DFT results

| Crystal | Space group | Functional | Result |
|---|---|---|---|
| RbK₂GdV₂O₈ | P-3m1, No. 164 | r²SCAN | elastic constant (C11) 109 GPa; elastic constant (C12) 32.4 GPa; elastic constant (C13) 23.9 GPa; elastic constant (C33) 73.0 GPa; elastic constant (C44) 20.6 GPa; elastic constant (C14) -7.5 GPa |
| DyAs | Fm-3m | r²SCAN | elastic constant (C11) 200 GPa; elastic constant (C12) 25.9 GPa; elastic constant (C44) 46.0 GPa |
| NbS | I41md | r²SCAN | elastic constant (C11) 337 GPa; elastic constant (C12) 128 GPa; elastic constant (C13) 125 GPa; elastic constant (C33) 280 GPa; elastic constant (C44) 101 GPa; elastic constant (C66) 124 GPa |
| LaCoN₃ | P-1, No. 2 | r²SCAN | elastic constant (C11) 95.0 GPa; elastic constant (C12) 66.1 GPa; elastic constant (C13) 67.0 GPa; elastic constant (C22) 155 GPa; elastic constant (C23) 54.9 GPa; elastic constant (C33) 134 GPa |
| BiPtTe | P3m1, No. 156 | r2SCAN+rVV10 | elastic constant (C11) 100 GPa; elastic constant (C12) 48.1 GPa; elastic constant (C13) 43.6 GPa; elastic constant (C33) 65.1 GPa; elastic constant (C44) 18.3 GPa; elastic constant (C14) -10.2 GPa |
| bridgmanite (MgSiO₃) | - | r²SCAN | elastic constant (C11) 545 GPa; elastic constant (C12) 150 GPa; elastic constant (C13) 126 GPa; elastic constant (C22) 463 GPa; elastic constant (C23) 137 GPa; elastic constant (C33) 484 GPa |
| SrFe₂OS₂ | Pmmn, No. 59 | r²SCAN | elastic constant (C44) 28.5 GPa; elastic constant (C55) 35.7 GPa; elastic constant (C66) 31.6 GPa |
| PbCo₂(HPO₃)₃ | Cm, No. 8 | r2SCAN+U | elastic constant (C44) 17.1 GPa; elastic constant (C55) 18.8 GPa; elastic constant (C66) 56.7 GPa; elastic constant (C15) 6.9 GPa; elastic constant (C25) -3.5 GPa; elastic constant (C35) 0.9 GPa |
| ordered Ta₀.₅Nb₀.₅ | Pm-3m, No. 221 | r²SCAN | elastic constant (C11) 265 GPa; elastic constant (C12) 151 GPa; elastic constant (C44) 45.0 GPa |
| LaZn₃Ge | Cmcm, No. 63 | r²SCAN | elastic constant (C44) 66.2 GPa; elastic constant (C55) 59.6 GPa; elastic constant (C66) 67.0 GPa |
| Y₅Pd₄Cu | P4/mmm, No. 123 | r²SCAN | elastic constant (C11) 140 GPa; elastic constant (C12) 66.8 GPa; elastic constant (C13) 69.8 GPa; elastic constant (C33) 134 GPa; elastic constant (C44) 31.8 GPa; elastic constant (C66) 33.0 GPa |
| CoAsTe | P2₁/c, No. 14 | r²SCAN | elastic constant (C44) 80.7 GPa; elastic constant (C55) 62.2 GPa; elastic constant (C66) 91.6 GPa; elastic constant (C15) 10.6 GPa; elastic constant (C25) -7.3 GPa; elastic constant (C35) -11.6 GPa |